Calculated properties

r²SCAN+rVV10 predicts that the reaction Hf-N + H2 → Hf-H + H-N of one molecule with one Hf-N bond in vitreous Hf2Si2O5N2 (at one 2.46 Å bond picked as typical, with the attacked Hf bonded to 5 O and 3 N, and the leaving N to 1 Si and 3 Hf at angles of 94°, 94° and 127° to the bond) (remark: a learned potential made the glass) has a zero-point correction to the energy of the molecule beside the bond before it reacts (relative to the free gas and the empty glass) of 0.18 eV.
one-shot HSE06 on r²SCAN+rVV10 orbitals and geometries gives an M-phase (P21/c) ZrO2 (-111) film with 6 layers of metal ions and vacuum on both sides (bare, doped with 2 Y for Zr and 1 O vacancy per 44 Å² cell, dopants in the second cation layer) (remark: the same calculation in r2SCAN+rVV10 missed its lab check; includes a move of the O vacancy to the surface) a segregation energy from the film's middle (negative if favorable) of -0.505 eV per Y.
optB88-vdW//rev-vdW-DF2 gives the reaction MoCp2Cl2* + H* → MoCp2Cl* + HCl* on Mo(110) precovered with 11.4 H per nm² (1.75 nm² cell) (remark: the same calculation in rev-vdW-DF2 missed its lab check on clean surfaces' barriers; a lower path, on which other bonds change too, may exist; the clean surface was searched harder than the layer; only an estimate, as no saddle converged; it binds differently on the clean surface; the clean surface's cell may differ in width; the clean surface's value is doubtful) an energy of the transition state less that on the clean surface, both relative to the gas of 0.63 eV.
rev-vdW-DF2 gives the reaction Ru(acac)2(CO)2* → Ru(acac)2(CO)* + CO* on Ru(10-15) precovered with 8.9 H per nm² (1.69 nm² cell, acac: acetylacetonate) (remark: this method missed its lab check on clean surfaces' barriers; any barrier to entering the layer is left out) an energy of the transition state relative to the gas-phase reactant of -2.51 eV.
r²SCAN+rVV10 on rev-vdW-DF2 geometries gives an ordered monolayer of the thiol C7H8S (R-SH → RS* + ½ H2, R = benzyl) on unmodified TiN (100) surface (3.2 molecules per nm², 2 per cell) (remark: not checked against measurements) a reaction energy per molecule (from the uncoated surface and the gas, negative if favourable) of -1.74 eV and a work function of the uncoated surface of 2.79 eV.
r²SCAN+rVV10 gives one H2O molecule in vitreous Y2Si2O7 (at one cell's lowest site, centred 2.49 Å from the nearest atom of the undisturbed glass, closest contact H to O 1.58 Å, at rest) (remark: a learned potential made the glass; for the intact gas, which may also react with the glass) a harmonic wavenumber of the guest with the glass held still (7th highest mode) of 360 cm-1, a harmonic wavenumber of the guest with the glass held still (8th highest mode) of 330 cm-1 and a harmonic wavenumber of the guest with the glass held still (9th highest mode) of 250 cm-1.
rev-vdW-DF2 predicts that the surface reaction HfBr4(ads) + H(ads) → HfBr3(ads) + HBr(ads) on Si-terminated HfSi(210) (lattice parameters b < c < a) (remark: this method missed its lab check; the saddle is only one stage's, and another may be higher; DFT didn't follow the whole path) has an activation barrier from the separately adsorbed reactants of 1.96 eV.
ωB97M-V/SMD//B3LYP-D4 gives the third transition state in the aqueous cleavage of the Si-O bond of Si(OH)2F-OSi(OH)3 (a cluster model of SiO2) by H3PO4 (6 further explicit waters, etchant at 1 mol/L, associative path; at this point: Si-O breaks) a Si-O Wiberg bond order (bond to the leaving group) of 0.22, an intrinsic atomic orbital charge on the central Si of 1.95 e and an intrinsic atomic orbital charge on the leaving O of -0.88 e.
DFT (LDA) predicts that a bilayer of GaSe-type Ga2SeTe (Te-Ga-Ga-Se from the bottom) on GaSe-type Ga2SeTe (Se-Ga-Ga-Te from the bottom) in AbbA BccB stacking (sites lettered from the bottom, anions in capitals) (remark: not checked against measurements) has an interlayer spacing between the facing atomic planes of 3.339 Å, an electrostatic potential step (vacuum above minus below) of -42.0 mV, an interlayer shear mode of rigid layers of 14.3 cm-1, an interlayer breathing mode of rigid layers of 23.7 cm-1 and a mean electrostatic potential at the upper layer's atoms minus the lower's of -44.6 mV.
HSE06 ΔSCF on r²SCAN geometries predicts that an In atom (with a share of the trapped electrons; neighbours O at 2.12, 2.13, 2.19 and 2.38 Å; nearest metal In at 2.77 Å; 4.03 Å from the defect) at interstitial H (charge -1; as a hydroxyl; nearest metals In at 2.7 Å, In at 2.8 Å, In at 2.9 Å, In at 3.2 Å and In at 3.7 Å) in amorphous-phase In2O3 (remark: not checked against measurements; a learned potential made the glass; metals trap two of the electrons, and in HSE06 such forms are almost never as stable as charge +1; without the cell's charged background, about 0.2 eV higher per unit of positive charge) has a core-level In 3d binding-energy shift (relative to its element's mean in the defect-free film) of -0.10 eV.
optB88-vdW on rev-vdW-DF2 geometries gives an ordered monolayer of the thiol C12H23F3S (R-SH → RS* + H*, R = 12,12,12-trifluorododecyl, H* on a surface anion) on bare GaN(10-10) (4.06 molecules per nm², 2 per cell) (remark: this kind of calculation missed its lab check; such changes were mostly too negative) a change in work function on coating (the step in the vacuum level, with no band bending) of 0.75 eV.
DFT (r2SCAN) gives a Zn atom (bonded to 5 O; to 4 O without the defect; 2.73 Å from the defect) at interstitial H (charge -1; as a hydroxyl; nearest metals Zn at 2.4 Å, Zn at 2.6 Å, Zn at 2.7 Å, Zn at 2.7 Å and Zn at 2.7 Å) in amorphous Ga-Zn oxide (Ga:Zn = 1:5) (remark: such values missed their lab check; a learned potential made the glass; metals trap two of the electrons, and in HSE06 such forms are almost never as stable as charge +1; includes a lasting rearrangement of the glass) a quadrupole coupling C_Q of ⁶⁷Zn of -11.2 MHz and a field-gradient asymmetry η of 0.25.